Compound; Space group; System; Functional; Remark; Result
2H-WSe2; -; Re dopant on a W site, μ_tot(q = +1) = 0 μB, μ_tot(q = 0) = 1 μB; DD-r2SCAN; such barriers missed their lab check, and real ones can be far lower; classical activation energy for hole capture at charge 0, from the CC diagram 0.86 eV
substitutional Al on a Si site at the tetragonal MoSi2(110)/bcc Ta(110) coincidence interface; -; areal solute density 1/1.06 nm⁻², commensurate 3:7 surface cells, θ = 24.7°, ε(Ta) = 1.4%, -3.1%; DFT (PBEsol); "not checked against measurements; an idealized interface, with no sites tried inside the Ta"; ΔE_seg for the lowest-energy segregation site, bulk MoSi2 substitutional reference (negative = attractive) 0.14 eV
monoclinic HfO2; P21/c; Mg on Hf's site, charge +1, 1 unpaired electron, no free-carrier scattering, 1e20 defects/cm³, averaged over directions; PBEsol (partly with r2SCAN force constants) + T-matrix and Boltzmann transport; "the same calculation in r2SCAN missed its lab check on dopants that give free carriers; leaves out scattering by the defect's spin or reorientation; the host's anharmonic force constants fit less well than usual; rough, as a distortion around the defect is nearly unstable"; κ_lat at room temperature with the defects modeled as pure mass disorder 12.3 W/(m K)
SiClI3* → SiI3* + Cl* on the Si-terminated (10-11) surface of hexagonal MoSi2; -; -; rev-vdW-DF2; "not checked against measurements; the surface itself rearranges; an adsorbate has partly split"; reaction energy relative to isolated adsorbed species, without coadsorbate interactions -1.47 eV
Zn_6/SiO2(101) (α-cristobalite, 2.4 OSiMe3 nm⁻², 2.4 OH nm⁻²); -; energetically preferred 3D or upright adsorption geometry; r2SCAN+rVV10; "may include a change of the surface itself; an atom lies within the surface"; "shortest Zn-Zn distance in the cluster 2.58 angstrom; minimum distance to surface O atoms 2.61 angstrom; cluster charge by Bader (QTAIM) partitioning 0.17 e; net Hirshfeld spin moment of the cluster 0.0 μB; metal–support adhesion energy of the whole cluster, with the free cluster held in its adsorbed shape (positive if bound) 0.80 eV"
amorphous In-Ga-O with In:Ga = 2:1; -; O atom (bonded to 4 In at 2.16 to 2.21 Å), pristine, quenched model 8; r2SCAN with semicore states; "such values missed their lab check; a learned potential made the glass"; C_Q(¹⁷O) -1.98 MHz
clean (10-10) surface of GaN; -; "reaction Si2H6(g) → SiH3* + SiH3* (dissociative adsorption; SiH3 goes to the Ga atom and SiH3 to the N atom) at two bonded surface atoms (bare Ga and bare N), 1.32 nm² supercell"; HSE06-D3(BJ)//r2SCAN+rVV10; not checked against measurements; reaction energy with the separated reactants as the zero of energy, to the product -3.08 eV
Au at the bcc Mo Σ5 (310)[001] symmetric tilt GB; -; Mo substitutional site, 1.2 Å off the boundary plane, 1 solute/0.78 nm²; DFT (r2SCAN); this method missed its lab check; segregation energy relative to a substitutional site in bulk Mo (negative = favorable segregation) -0.82 eV
aq. Cl2 oxidation of In(OH)2(H2O)-AsH2 (In-As bond, InAs cluster model); -; stepwise oxidative pathway, 1 M etchant, 3 added explicit waters; LC-ωPBE-D3(BJ)/SMD//B3LYP-D4; "this method missed its lab check; no saddle was found, so a constrained structure stands in for it; includes the metal's uptake of water; the metal may hold too few waters"; "G_rel(TS2) at 25 °C (As–O bond making, isolated reactants = 0) -262.9 kJ mol⁻¹; ΔG‡ for In-As bond cleavage via TS3 measured from the separated reactants at 25 °C -262.0 kJ mol⁻¹"
amorphous Ga-Zn-O with Ga:Zn = 2:1; -; O atom (bonded to 1 Ga and 2 Zn at 1.85 to 1.94 Å), pristine, quenched model 8; r2SCAN with semicore states; "such values missed their lab check; a learned potential made the glass"; C_Q(¹⁷O) 4.92 MHz
bare hexagonal La2O3(0001); -; ordered monolayer of the sulfonic acid C4H10O3S (R-SO3H → RSO3* + H*, R = butyl, H* on a surface anion), 4.99 molecules per nm², 2 per cell; rev-vdW-DF2; "this kind of calculation missed its lab check; includes a rearrangement of the surface"; z_max(molecules) − z_max(uncoated surface), excluding H atoms 7.6 angstrom
reaction AlH2(Cp)* → AlH(Cp)* + H* on Al/Cu-terminated θ-CuAl2(101); -; -; harmonic transition-state theory on optB88-vdW//rev-vdW-DF2; "the same calculation in rev-vdW-DF2 missed its lab check on barriers; an earlier saddle may be higher"; "log10 of the rate constant of the forward reaction in s⁻¹ at 200 °C 10.6; log10 of the rate constant of the forward reaction in s⁻¹ at 300 °C 10.8; log10 of the rate constant of the forward reaction in s⁻¹ at 400 °C 11.0; 300 °C reverse rate constant per site at unit coverages, log10(k/s⁻¹) 9.0; log₁₀ of the surface reaction probability per collision from the gas phase at 300 °C 0.0"